We ran r2SCAN meta-GGA on NbMo5 in P-3m1, no. 164 and found that its E_form is -0.06 eV atom⁻¹. When La2Hg6Cd8Zn3 in R-3m, no. 166 (ISPIN = 1) is calculated with r2SCAN meta-GGA, the E_form is -0.21 eV atom⁻¹. When AcBO3 in P63mc is calculated with r2SCAN meta-GGA, the E_form is -3.30 eV atom⁻¹. When MgRhH in P4/mmm, no. 123 is calculated with r²SCAN+rVV10, the E_form is -0.45 eV atom⁻¹. We ran r2SCAN meta-GGA on Zr3In in I4/mmm, no. 139 and found that its E_form is -0.28 eV atom⁻¹. We ran r2SCAN meta-GGA on KNa7Be4I16 in Pm and found that its E_form is -1.14 eV atom⁻¹. We ran r²SCAN+rVV10 on ThTe5 in Cmcm and found that its E_form is -0.66 eV atom⁻¹. We ran DFT (PBEsol) on PdAl2 in Fm-3m, no. 225 and found that its E_form is -0.61 eV atom⁻¹. When ZnF2 in Pnma, no. 62 (ISPIN = 1) is calculated with r2SCAN meta-GGA, the E_form is -2.55 eV atom⁻¹. Experimentally, ZnF2 (P42/mnm) has a formation enthalpy of -764.4 kJ/mol (298 K, fluorine bomb calorimetry). We ran r²SCAN+rVV10 on SrSb2SeF in C2/m, no. 12 and found that its E_form is -1.79 eV atom⁻¹. We ran r2SCAN meta-GGA on SrPa2Pt3P3 in P-6m2, no. 187 and found that its E_form is -1.27 eV atom⁻¹. When Li3BP2O8 in P-1, no. 2 is calculated with r2SCAN meta-GGA, the E_form is -2.53 eV atom⁻¹. When KBiS2 in P4122, no. 91 is calculated with r²SCAN+rVV10, the E_form is -0.89 eV atom⁻¹. We ran r²SCAN+rVV10 on CaSnS2 in I41/amd and found that its E_form is -1.45 eV atom⁻¹. We ran r²SCAN+rVV10 on CsAg2PS4 in I222, no. 23 and found that its E_form is -0.58 eV atom⁻¹. When LuHf2Nb3In2 in P4/mmm, no. 123 is calculated with r²SCAN+rVV10, the E_form is -0.21 eV atom⁻¹. We ran r2SCAN meta-GGA on Cs2NbO3F in Cm, no. 8 and found that its E_form is -2.74 eV atom⁻¹. When KNaSiF6 in P312, no. 149 is calculated with r²SCAN+rVV10, the E_form is -3.39 eV atom⁻¹. We ran r²SCAN+rVV10 on RaSrZr2O6 in P4/mmm, no. 123 and found that its E_form is -3.60 eV atom⁻¹. When Sn7Mo3Se6 in P-6m2, no. 187 is calculated with r²SCAN+rVV10, the E_form is -0.35 eV atom⁻¹. When Sr2HfTiO6 in P21/c is calculated with r2SCAN meta-GGA, the E_form is -3.54 eV atom⁻¹. When Nb4NiGe in P4/mcc is calculated with r2SCAN meta-GGA, the E_form is -0.30 eV atom⁻¹. We ran r2SCAN meta-GGA on IrInSn in F-43m, no. 216 and found that its E_form is -0.29 eV atom⁻¹. When SrCa2Au5 in Amm2, no. 38 is calculated with r2SCAN meta-GGA, the E_form is -0.78 eV atom⁻¹.